cubic Al3Sc (space group Pm-3m), tungsten on an aluminum site at an antiphase domain boundary lying on (111), one half-crystal displaced by 1/2[1-10] relative to the other by r2SCAN (VASP) → Bader charge of W at the site nearest the fault plane -2.3 e, minimum W–Al separation for the site nearest the fault plane 2.772 Å, W off-site displacement (site nearest the fault plane) 0.06 Å, tungsten Bader net charge away from the fault (bulk-like site) -2.1 e, d_min(W–Al) far from the fault 2.790 Å, W off-site displacement (far from the fault plane) 0.00 Å
hydroxylated α-cristobalite SiO2(101) (4.9 OH/nm², single silanols), etch step (*O)3Si(NH2) + HF(g) + H2O(g) → (*O)2SiF(NH2) + *OH + H2O(g) (HF breaking the Si-O back bond, with H2O as the proton's relay), supercell cross-section 1.63 nm² by r2SCAN+rVV10 → dipole moment change Δμz per cell (z pointing out of the surface, after minus before the step, any volatile product removed) 0.01 e Å
surface reaction CH3CH(C)NCHCNC(CH2)CH2(ads) + O(ads) → CH3CH(C)NCHCNC(CH)CH2(ads) + OH(ads) on Ni(111) by RPBE//rev-vdW-DF2 (remark: not checked against measurements) → ΔrE for separately adsorbed species 0.77 eV
the gas-phase ligand exchange Al(CH3)2Cl + Al(CH3)2Cl → Al(CH3)Cl2 + Al(CH3)3 by PW6B95-D3(BJ)//ωB97X-D3(BJ) (remark: not checked against measurements) → ΔrH(298 K) 17.8 kJ/mol
interstitial O near the interface of amorphous SiO2 on amorphous InGaZnO4, 0.4 Å into the amorphous InGaZnO4 from interface 2, bonded to 1 O + 1 Si at charge +1, bonded to 1 Si + 1 Zn at charge -2 by HSE06 (remark: one site in one model; the defect moves or rebonds away from this site; this method missed its lab check) → effective correlation energy U_eff at charge state 0 1.35 eV
gas-phase reaction SiH2(NMe2)2 → SiH(NMe2) + HNMe2 by r2SCAN-D4//PBE0-D3(BJ) (remark: not checked against measurements) → ΔH_rxn at 298 K 217.7 kJ/mol
clean (-111) surface of monoclinic HfO2, ordered monolayer of the alcohol C18H38O (R-OH → RO* + H*, R = octadecyl, H* on a surface anion) by BEEF-vdW on rev-vdW-DF2 geometries (remark: not checked against measurements; a small difference, which magnifies errors; at one density or more, protons moved, so the layer isn't quite the equation's product) → reaction energy per additional molecule as coverage goes from 2.29 to 4.58 nm⁻² (negative if favourable) -1.3 eV
indium zinc oxide (amorphous, 1 In per 1 Zn), In atom (bonded to 5 O; to 6 O without the defect; 2.46 Å from the defect) at an O vacancy holding one H (charge -1; as H on metal; the missing O was bonded to 3 In and 1 Zn; nearest metals In at 1.7 Å, In at 2.3 Å, In at 2.5 Å, In at 2.5 Å and Zn at 3.5 Å) by r2SCAN (remark: not checked against measurements; a learned potential made the glass; it may ionize in a larger cell; metals trap two of the electrons, and in HSE06 such forms are almost never as stable as charge +1; without the cell's charged background, about 0.2 eV higher per unit of positive charge; with the core hole its sign may differ) → In 1s binding energy shift without final-state effects, relative to the In average in the defect-free film 0.12 eV, initial-state ΔBE(In 1s) vs. the same atom without the defect 0.25 eV